[r2SCAN] BCRu₆Sc₂ in Fm3̄m, No. 225 (remark: metallic, and in good metals electrons carry most of the heat): bulk over shear modulus = 1.91, longitudinal sound speed = 6.75 km/s, transverse sound speed = 3.75 km/s, mean sound speed = 4.17 km/s, Debye temperature = 521 K, minimum lattice thermal conductivity = 1.4 W/(m K)
[r2SCAN] Pt₃Y₄Zn in Pmm2, No. 25 (remark: metallic, and in good metals electrons carry most of the heat): bulk over shear modulus = 3.11, longitudinal sound speed = 3.84 km/s, transverse sound speed = 1.82 km/s, mean sound speed = 2.05 km/s, Debye temperature = 216 K, minimum lattice thermal conductivity = 0.52 W/(m K)
[r2SCAN] CeRhSb in Pnma, No. 62 (remark: metallic, and in good metals electrons carry most of the heat): bulk over shear modulus = 2.59, longitudinal sound speed = 4.10 km/s, transverse sound speed = 2.07 km/s, mean sound speed = 2.32 km/s, Debye temperature = 245 K, minimum lattice thermal conductivity = 0.57 W/(m K)
[r²SCAN+rVV10] Ba₂Se₄Si in P2₁/m, No. 11: bulk over shear modulus = 1.88, longitudinal sound speed = 3.34 km/s, transverse sound speed = 1.86 km/s, mean sound speed = 2.07 km/s, Debye temperature = 199 K, minimum lattice thermal conductivity = 0.41 W/(m K)
[r²SCAN+rVV10] As₃Ba₃OTa in Pnma, No. 62: bulk over shear modulus = 2.48, longitudinal sound speed = 3.44 km/s, transverse sound speed = 1.76 km/s, mean sound speed = 1.98 km/s, Debye temperature = 186 K, minimum lattice thermal conductivity = 0.39 W/(m K)
[r²SCAN+rVV10] Au₆Cs₃S₅Tl in P31m, No. 157: bulk over shear modulus = 2.46, longitudinal sound speed = 1.90 km/s, transverse sound speed = 0.97 km/s, mean sound speed = 1.09 km/s, Debye temperature = 103 K, minimum lattice thermal conductivity = 0.22 W/(m K)
[r2SCAN] MgTi3N4 in Cmmm (remark: metallic, and in good metals electrons carry most of the heat): bulk over shear modulus = 1.31, longitudinal sound speed = 10.4 km/s, transverse sound speed = 6.41 km/s, mean sound speed = 7.07 km/s, Debye temperature = 993 K, minimum lattice thermal conductivity = 2.9 W/(m K)
[r2SCAN] BiFLa₂N in I4̄m2, No. 119 (remark: metallic, and in good metals electrons carry most of the heat): bulk over shear modulus = 2.14, longitudinal sound speed = 3.69 km/s, transverse sound speed = 1.98 km/s, mean sound speed = 2.21 km/s, Debye temperature = 228 K, minimum lattice thermal conductivity = 0.51 W/(m K)
[r2SCAN] BLa₂Pd₈ in Amm2, No. 38 (remark: metallic, and in good metals electrons carry most of the heat): bulk over shear modulus = 3.59, longitudinal sound speed = 4.30 km/s, transverse sound speed = 1.94 km/s, mean sound speed = 2.19 km/s, Debye temperature = 250 K, minimum lattice thermal conductivity = 0.67 W/(m K)
[r2SCAN] AlCuSeTe in I2₁2₁2₁, No. 24: bulk over shear modulus = 2.16, longitudinal sound speed = 4.46 km/s, transverse sound speed = 2.39 km/s, mean sound speed = 2.67 km/s, Debye temperature = 273 K, minimum lattice thermal conductivity = 0.61 W/(m K)
[r2SCAN] Ti3NiIr2Al3 in P-62m (remark: metallic, and in good metals electrons carry most of the heat): bulk over shear modulus = 1.94, longitudinal sound speed = 6.09 km/s, transverse sound speed = 3.37 km/s, mean sound speed = 3.75 km/s, Debye temperature = 456 K, minimum lattice thermal conductivity = 1.2 W/(m K)
[r2SCAN] Mo₃V₅ in P4/mmm, No. 123 (remark: metallic, and in good metals electrons carry most of the heat): bulk over shear modulus = 6.86, longitudinal sound speed = 5.74 km/s, transverse sound speed = 2.01 km/s, mean sound speed = 2.28 km/s, Debye temperature = 282 K, minimum lattice thermal conductivity = 0.93 W/(m K)
[r2SCAN] ScCo3Si2 in P6/mmm (remark: metallic, and in good metals electrons carry most of the heat): bulk over shear modulus = 1.52, longitudinal sound speed = 7.74 km/s, transverse sound speed = 4.59 km/s, mean sound speed = 5.08 km/s, Debye temperature = 650 K, minimum lattice thermal conductivity = 1.7 W/(m K)
[r²SCAN+rVV10] InSb₂Se₃ in P3̄m1, No. 164: bulk over shear modulus = 2.84, longitudinal sound speed = 2.81 km/s, transverse sound speed = 1.37 km/s, mean sound speed = 1.54 km/s, Debye temperature = 152 K, minimum lattice thermal conductivity = 0.34 W/(m K)
[r2SCAN] CuTi3S6 in R-3 (remark: metallic, and in good metals electrons carry most of the heat): bulk over shear modulus = 1.74, longitudinal sound speed = 5.71 km/s, transverse sound speed = 3.26 km/s, mean sound speed = 3.62 km/s, Debye temperature = 414 K, minimum lattice thermal conductivity = 1.0 W/(m K)
[r2SCAN] lanthanum disilicate in P1, No. 1: bulk over shear modulus = 2.31, longitudinal sound speed = 6.31 km/s, transverse sound speed = 3.31 km/s, mean sound speed = 3.70 km/s, Debye temperature = 464 K, minimum lattice thermal conductivity = 1.3 W/(m K)
[r2SCAN] CCo₂GeSc in Cmcm, No. 63 (remark: metallic, and in good metals electrons carry most of the heat): bulk over shear modulus = 2.39, longitudinal sound speed = 6.53 km/s, transverse sound speed = 3.38 km/s, mean sound speed = 3.79 km/s, Debye temperature = 486 K, minimum lattice thermal conductivity = 1.4 W/(m K)
[r2SCAN] Gd₂Ni₃Si₅ in Ibam, No. 72 (remark: metallic, and in good metals electrons carry most of the heat): bulk over shear modulus = 1.66, longitudinal sound speed = 6.04 km/s, transverse sound speed = 3.49 km/s, mean sound speed = 3.87 km/s, Debye temperature = 467 K, minimum lattice thermal conductivity = 1.2 W/(m K)
[r²SCAN+rVV10] dithallium tritelluride in C2/c, No. 15: bulk over shear modulus = 2.43, longitudinal sound speed = 2.25 km/s, transverse sound speed = 1.16 km/s, mean sound speed = 1.30 km/s, Debye temperature = 120 K, minimum lattice thermal conductivity = 0.25 W/(m K)
[r2SCAN] La₂PdRu in Amm2, No. 38 (remark: metallic, and in good metals electrons carry most of the heat): bulk over shear modulus = 3.74, longitudinal sound speed = 3.33 km/s, transverse sound speed = 1.48 km/s, mean sound speed = 1.67 km/s, Debye temperature = 172 K, minimum lattice thermal conductivity = 0.42 W/(m K)
[r²SCAN+rVV10] AgMnInTe3 in Cm: bulk over shear modulus = 3.46, longitudinal sound speed = 3.27 km/s, transverse sound speed = 1.49 km/s, mean sound speed = 1.68 km/s, Debye temperature = 157 K, minimum lattice thermal conductivity = 0.34 W/(m K)
[r2SCAN] Co₃FeSi₄Y₂ in P4̄m2, No. 115 (remark: metallic, and in good metals electrons carry most of the heat): bulk over shear modulus = 1.44, longitudinal sound speed = 7.08 km/s, transverse sound speed = 4.25 km/s, mean sound speed = 4.70 km/s, Debye temperature = 574 K, minimum lattice thermal conductivity = 1.5 W/(m K)
[r2SCAN] Ba₂F₆O₂ in P1̄, No. 2: bulk over shear modulus = 3.22, longitudinal sound speed = 3.71 km/s, transverse sound speed = 1.74 km/s, mean sound speed = 1.95 km/s, Debye temperature = 225 K, minimum lattice thermal conductivity = 0.60 W/(m K)
[r²SCAN+rVV10] BaLaSb₂Se₆ in P2₁/c, No. 14: bulk over shear modulus = 1.79, longitudinal sound speed = 3.33 km/s, transverse sound speed = 1.88 km/s, mean sound speed = 2.09 km/s, Debye temperature = 204 K, minimum lattice thermal conductivity = 0.42 W/(m K)
[r2SCAN] AgInSc in P6̄2m, No. 189 (remark: metallic, and in good metals electrons carry most of the heat): bulk over shear modulus = 1.96, longitudinal sound speed = 4.49 km/s, transverse sound speed = 2.48 km/s, mean sound speed = 2.76 km/s, Debye temperature = 300 K, minimum lattice thermal conductivity = 0.70 W/(m K)
[r²SCAN+rVV10] Sr4As2O in I4/mmm: bulk over shear modulus = 1.44, longitudinal sound speed = 4.75 km/s, transverse sound speed = 2.85 km/s, mean sound speed = 3.15 km/s, Debye temperature = 313 K, minimum lattice thermal conductivity = 0.64 W/(m K)
[r2SCAN] B₄Co₄Ho in P4₂/nmc, No. 137 (remark: metallic, and in good metals electrons carry most of the heat): bulk over shear modulus = 2.03, longitudinal sound speed = 6.78 km/s, transverse sound speed = 3.70 km/s, mean sound speed = 4.12 km/s, Debye temperature = 579 K, minimum lattice thermal conductivity = 1.8 W/(m K)
[r²SCAN+rVV10] B₂H₄Li₂O₈ in P2₁/c, No. 14: bulk over shear modulus = 1.72, longitudinal sound speed = 6.05 km/s, transverse sound speed = 3.47 km/s, mean sound speed = 3.85 km/s, Debye temperature = 566 K, minimum lattice thermal conductivity = 1.8 W/(m K)
[r²SCAN+rVV10] hydrazine bisborane in Pc, No. 7: bulk over shear modulus = 2.37, longitudinal sound speed = 5.33 km/s, transverse sound speed = 2.77 km/s, mean sound speed = 3.10 km/s, Debye temperature = 478 K, minimum lattice thermal conductivity = 1.6 W/(m K)
[r2SCAN] Se₆Ti₃V in R3̄, No. 148: bulk over shear modulus = 1.27, longitudinal sound speed = 4.66 km/s, transverse sound speed = 2.89 km/s, mean sound speed = 3.19 km/s, Debye temperature = 346 K, minimum lattice thermal conductivity = 0.77 W/(m K)
[r2SCAN] Ti4CuZn5 in P4/mmm (remark: metallic, and in good metals electrons carry most of the heat): bulk over shear modulus = 1.73, longitudinal sound speed = 5.65 km/s, transverse sound speed = 3.23 km/s, mean sound speed = 3.59 km/s, Debye temperature = 435 K, minimum lattice thermal conductivity = 1.1 W/(m K)
[r2SCAN] AlVZr in Imma, No. 74 (remark: metallic, and in good metals electrons carry most of the heat): bulk over shear modulus = 1.61, longitudinal sound speed = 6.26 km/s, transverse sound speed = 3.65 km/s, mean sound speed = 4.05 km/s, Debye temperature = 461 K, minimum lattice thermal conductivity = 1.1 W/(m K)